According to DFT-r2SCAN, tetragonal YMg$_4$Au$_5$ (space group P4/mmm) has an interband ε$_2$ at 3 eV of 4.7 and an interband ε$_2$ at 5 eV of 4.1.
According to DFT-r2SCAN, hexagonal Zr$_6$NiSb$_2$ (space group P$\bar{6}$2m) has an interband ε$_2$ at 3 eV of 13 and an interband ε$_2$ at 5 eV of 9.5.
According to DFT-r2SCAN, trigonal Rh$_3$Ge$_2$ (space group P$\bar{3}$m1) has an interband ε$_2$ at 3 eV of 14 and an interband ε$_2$ at 5 eV of 8.9.
At the DFT-r2SCAN level, hexagonal CrN (chromium(III) nitride) (space group P6$_3$/mmc) shows an interband ε$_2$ at 3 eV of 12 and an interband ε$_2$ at 5 eV of 12.
According to DFT-r2SCAN, rhombohedral AgNiSe$_2$ (space group R$\bar{3}$m) has an interband ε$_2$ at 3 eV of 6.6 and an interband ε$_2$ at 5 eV of 6.4.
According to r2SCAN+rVV10, La6AsSe5 (space group C2/m) has an interband ε$_2$ at 3 eV of 3.2 and an interband ε$_2$ at 5 eV of 6.8.
According to DFT-r2SCAN, cubic CaYPdGa (space group F$\bar{4}$3m) has an interband ε$_2$ at 0.5 eV of 34, an interband ε$_2$ at 0.75 eV of 11, an interband ε$_2$ at 1 eV of 4.9, an interband ε$_2$ at 1.25 eV of 3.7, an interband ε$_2$ at 1.5 eV of 3.6 and an interband ε$_2$ at 2 eV of 5.0.
According to DFT-r2SCAN, rhombohedral MnIr$_2$Ga$_4$ (space group R$\bar{3}$m) has an interband ε$_2$ at 0.5 eV of 23, an interband ε$_2$ at 0.75 eV of 25, an interband ε$_2$ at 1 eV of 24, an interband ε$_2$ at 1.25 eV of 31, an interband ε$_2$ at 1.5 eV of 27 and an interband ε$_2$ at 2 eV of 15.
According to DFT-r2SCAN, monoclinic SrAu$_7$In$_2$Si$_2$ (space group C2/m) has an interband ε$_2$ at 0.5 eV of 63, an interband ε$_2$ at 0.75 eV of 40, an interband ε$_2$ at 1 eV of 35, an interband ε$_2$ at 1.25 eV of 36, an interband ε$_2$ at 1.5 eV of 33 and an interband ε$_2$ at 2 eV of 20.
According to DFT-r2SCAN, orthorhombic Zr$_3$Cu$_4$Zn$_4$ (space group Immm) has an interband ε$_2$ at 0.5 eV of 91, an interband ε$_2$ at 0.75 eV of 59, an interband ε$_2$ at 1 eV of 40, an interband ε$_2$ at 1.25 eV of 31, an interband ε$_2$ at 1.5 eV of 27 and an interband ε$_2$ at 2 eV of 18.
At the DFT-r2SCAN level, La3InAl2 (space group P-3m1) shows an interband ε$_2$ at 3 eV of 9.5 and an interband ε$_2$ at 5 eV of 5.3.
At the DFT-r2SCAN level, Y2AgAu3Ga4 (space group P-4m2) shows an interband ε$_2$ at 3 eV of 11 and an interband ε$_2$ at 5 eV of 6.8.
According to DFT-r2SCAN, hexagonal La$_3$Ni$_2$PdSn$_3$ (space group P$\bar{6}$2m) has an interband ε$_2$ at 0.5 eV of 20, an interband ε$_2$ at 0.75 eV of 28, an interband ε$_2$ at 1 eV of 32, an interband ε$_2$ at 1.25 eV of 32, an interband ε$_2$ at 1.5 eV of 32 and an interband ε$_2$ at 2 eV of 22.
According to DFT-r2SCAN, hexagonal Zr$_6$InSb$_2$ (space group P$\bar{6}$2m) has an interband ε$_2$ at 0.5 eV of 40, an interband ε$_2$ at 0.75 eV of 31, an interband ε$_2$ at 1 eV of 30, an interband ε$_2$ at 1.25 eV of 36, an interband ε$_2$ at 1.5 eV of 34 and an interband ε$_2$ at 2 eV of 19.
At the DFT-r2SCAN level, monoclinic Mg$_2$Pd$_3$Cu$_2$ (space group C2/m) shows an interband ε$_2$ at 3 eV of 8.0 and an interband ε$_2$ at 5 eV of 5.1.
At the DFT-r2SCAN level, orthorhombic SrAu$_3$Al$_2$ (space group Cmcm) shows an interband ε$_2$ at 0.5 eV of 80, an interband ε$_2$ at 0.75 eV of 42, an interband ε$_2$ at 1 eV of 30, an interband ε$_2$ at 1.25 eV of 25, an interband ε$_2$ at 1.5 eV of 22 and an interband ε$_2$ at 2 eV of 15.